First-principles data

With r2SCAN meta-GGA, we obtain for an O atom (neighbours Ga at 1.82 Å (which has 4 O), Ga at 1.86 Å (4 O), In at 2.23 Å (6 O); 2.54 Å from the defect) at an O vacancy holding one H (charge +1; as H on metal; the missing O was bonded to 1 In, 1 Ga and 2 Zn; nearest metals Ga at 2.0 Å, Zn at 2.2 Å, Zn at 2.4 Å, In at 3.0 Å and Ga at 3.1 Å) in amorphous InGaZnO4 (remark: such values missed their lab check; a learned potential made the glass) a ¹⁷O QCC (C_Q) of 5.22 MHz and an electric field gradient asymmetry parameter of 0.55.